Calculations on GaN6Sc5 [Amm2] (under biaxial strain of -1.5% in the (001) plane) with hybrid DFT (HSE06) yield a computed energy band gap of 1.82 eV.

With DFT (r2SCAN), we obtain for Cd2F6KRb [Fm-3m] an average electron effective mass of 0.45 mₑ.

Calculations on Mo5Si3 [P63/mcm] with RPBE (remark: doubtful: the average over energy may be far from the value at the Fermi level itself, and can even change the other way) yield a mean density of states in a window of roughly ±0.4 eV centred on E_F of 0.829 states/eV per atom.

Calculations on CuGaF4 [Cmmm] with PW91 (remark: doubtful: it includes the strain energy of another functional's geometry) yield an E_form of -2.00 eV per atom.